First-principles data

r²SCAN run on NbMnRuIr [F-43m, cubic], neutral Ir_Ru, supercell size: 32 atoms finished: DOS near E_F (about ±0.4 eV) = 0.307 states/eV per atom, spin polarisation of the electronic states near the Fermi level = 19.59 %, net spin magnetization integrated over the cell = 39.19 Bohr magnetons, largest single-site spin moment (m_max) = 4.037 Bohr magnetons
PBEsol run on MgTi₂C [R3m, rhombohedral], N_C, 1-in-7 replacement finished: DOS near E_F (about ±0.4 eV) = 0.719 states/eV per atom
SCAN+rVV10 run on IrGe₂ [C2/m, monoclinic], neutral Vac_Ge (site 2 of 3), supercell size: 36 atoms (remark: doubtful) finished: DOS near E_F (about ±0.4 eV) = 0.371 states/eV per atom
r2SCAN+SOC run on AlPt13Pd2 [Amm2], middle pair finished: DOS near E_F (about ±0.4 eV) = 1.149 states/eV per atom
N12 run on Mo₄Ni₃ [Cmmm, orthorhombic] finished: DOS near E_F (about ±0.4 eV) = 1.163 states/eV per atom
vdW-DF2 run on Pd₃SeSTe₄ [Cm, monoclinic], Sb_Te (site 1 of 4), 1-in-12 replacement finished: DOS near E_F (about ±0.4 eV) = 0.551 states/eV per atom
HSE06 run on Ba₆PdN [C2/m, monoclinic], Pb_Pd, x_Pb = 16.7% finished: DOS near E_F (about ±0.4 eV) = 0.820 states/eV per atom
HSE03 run on Hf2WTiC4 [R3m], neutral C vacancy (next to 3 Hf and 3 Ti), 32-atom cell finished: DOS near E_F (about ±0.4 eV) = 0.219 states/eV per atom
LDA run on Sr₄CrMoO₈ [Cmmm, orthorhombic] finished: DOS near E_F (about ±0.4 eV) = 0.295 states/eV per atom, spin polarisation of the electronic states near the Fermi level = -58.52 %, largest single-site spin moment (m_max) = 2.276 Bohr magnetons
r²SCAN run on Zr2Pt3Si4 [P21/c], neutral Si vacancy (11-fold site), 36-atom cell (remark: doubtful: the cells may differ in a second way, such as a distortion that only some of them made, so their differences needn't come from the stated change) finished: DOS near E_F (about ±0.4 eV) = 0.376 states/eV per atom
PBEsol run on Sr₂ZnGa₃Al₄ [P-4m2, tetragonal], Hg_Ga (4-fold site), 1-in-12 replacement finished: DOS near E_F (about ±0.4 eV) = 0.262 states/eV per atom
HSE06 run on Ni₆CuAl₅ [Immm, orthorhombic] finished: DOS near E_F (about ±0.4 eV) = 0.353 states/eV per atom
HSE06 run on Y₃Pt₂Ni [P4/mmm, tetragonal] finished: DOS near E_F (about ±0.4 eV) = 0.470 states/eV per atom, G_VRH = 43.15 GPa, modulus of elasticity (Hill average) = 113.8 GPa, stiffness matrix element C11 = 175.8 GPa, stiffness matrix element C12 = 66.33 GPa, stiffness matrix element C13 = 69.30 GPa
MS2 run on Sr₆IrPt [P-31c, trigonal] finished: DOS near E_F (about ±0.4 eV) = 0.610 states/eV per atom
MS-PBEl run on Zr₆FeSb₂ [P31m, trigonal], Sc_Zr (14-fold site), 1-in-18 replacement finished: DOS near E_F (about ±0.4 eV) = 0.952 states/eV per atom
WC run on Au₃Ag₂In₃ [C2/m, monoclinic] finished: DOS near E_F (about ±0.4 eV) = 0.300 states/eV per atom
r2SCAN+rVV10+SOC run on WRh₅ [P-62m, hexagonal], neutral Vac_Rh (next to 9 Rh and 3 W), supercell size: 36 atoms finished: DOS near E_F (about ±0.4 eV) = 0.962 states/eV per atom
r²SCAN run on Au₅Cu₃ [P4/mmm, tetragonal], Ag_Cu (site 1 of 2), x_Ag = 8.33% finished: DOS near E_F (about ±0.4 eV) = 0.269 states/eV per atom
BEEF-vdW run on Y₃VPd₁₂ [P4/mmm, tetragonal], neutral Va_Pd (site 5 of 5), supercell size: 32 atoms finished: DOS near E_F (about ±0.4 eV) = 0.521 states/eV per atom
PBEsol run on YFeSi [P4/nmm, tetragonal] finished: DOS near E_F (about ±0.4 eV) = 0.941 states/eV per atom
OFR2 run on Fe₇Ni [I4/mmm, tetragonal] finished: DOS near E_F (about ±0.4 eV) = 0.777 states/eV per atom, spin polarisation of the electronic states near the Fermi level = -32.46 %, largest single-site spin moment (m_max) = 2.685 Bohr magnetons
HISS run on ordered Hf₀.₅Ti₀.₅N [P6₃/mmc, hexagonal], neutral Ti_Hf, supercell size: 32 atoms finished: DOS near E_F (about ±0.4 eV) = 0.079 states/eV per atom
GAM run on Ca₂Co₄Ge₃P [P4mm, tetragonal] finished: DOS near E_F (about ±0.4 eV) = 0.603 states/eV per atom, spin polarisation of the electronic states near the Fermi level = 6.92 %, largest single-site spin moment (m_max) = 0.525 Bohr magnetons
PBEsol run on Nb4AlC2As [P-6m2], neutral Al interstitial, 32-atom cell finished: DOS near E_F (about ±0.4 eV) = 0.389 states/eV per atom